First-principles data

DFT-LDA gives gold at the cobalt position (next to 4 Co and 4 Ir) in intermetallic IrCo2Ga (F-43m, No. 216) (1 of 16 replaced) (remark: doubtful: it includes the strain energy of another functional's geometry) a substitution energy of 1.1 eV.
optB88-vdW gives Al substituting for Mg in MgHg2Zn2Te5 (I-4m2) (1 in 5) (remark: doubtful: it includes the strain energy of another functional's geometry) a substitution energy of 1.1 eV.
HSE06 hybrid DFT gives As substituting for P (7-fold site) in Na6WP4 (P63mc) (1 in 16) (remark: doubtful: it includes the strain energy of another functional's geometry) a substitution energy of 0.0 eV.
r2SCAN+D3(BJ)-ATM gives calcium at the magnesium position in akimotoite (magnesium metasilicate) (1 of 8 replaced) a substitution energy of 0.4 eV.
PBEsol+D3(BJ) predicts that tellurium at the selenium position (site 1 of 3) in a sheet of gallium(II) selenide (1 of 18 replaced) (remark: doubtful: it includes the strain energy of another functional's geometry) has a substitution energy of 0.6 eV.
DFT (PBEsol) predicts that B substituting for N (site 4 of 5) in HfZr6C2N5 (Imm2) (1 in 10) (remark: doubtful: two programs disagree under PBEsol) has a substitution energy of 2.8 eV.
r2SCAN+D3(BJ) gives Te substituting for S (next to 3 Pt) in Sn2Pt3S2Se8 (P3m1) (1 in 6) a substitution energy of 0.1 eV.
PBEsol+D3(BJ) gives P substituting for Te (site 1 of 2) in Al2Te2BrI (Cm) (1 in 12) (remark: doubtful: it includes the strain energy of another functional's geometry) a substitution energy of 1.4 eV.
DFT (PBEsol) gives F substituting for O in La4Cu2O (I4/mmm) (1 in 5) a substitution energy of 0.7 eV.
r2SCAN+rVV10 predicts that zinc at the aluminum position (site 2 of 2) in indium gallium aluminum antimonide InGaAlSb3 (Pm, No. 6) (1 of 4 replaced) has a substitution energy of 0.5 eV.
r2SCAN meta-GGA predicts that palladium at the gold position in intermetallic Ba2AuSn3 (Fmmm, No. 69) (1 of 4 replaced) has a substitution energy of -0.1 eV.
DFT (PBEsol) gives silver at the strontium position in strontium metavanadate (C2/m, No. 12) (1 of 6 replaced) a substitution energy of 7.2 eV.
DFT (PBEsol) predicts that iron at the gallium position (site 1 of 2) in ordered In0.25Ga0.5Al0.25As (Pmm2, No. 25) (1 of 8 replaced) has a substitution energy of 1.9 eV.
MACE-MPA-0 (machine-learned potential) gives iridium at the cobalt position in intermetallic TaCoAl5 (P4/mmm, No. 123) (1 of 4 replaced) a substitution energy of -0.7 eV.
DFT (PBEsol) predicts that a substitutional antimony dopant in gamma-elemental iron (1 of 27 replaced) (remark: doubtful) has a substitution energy of 0.4 eV.
BEEF-vdW gives boron at the carbon position (next to 3 Si and 1 W) in WSi5C6 (P2, No. 3) (1 of 12 replaced) (remark: doubtful: it includes the strain energy of another functional's geometry) a substitution energy of 0.1 eV.